DFT results

Q: What does DFT-r2SCAN give for GaHfNiPd (F4̄3m)?
A: The bulk modulus is 175 GPa.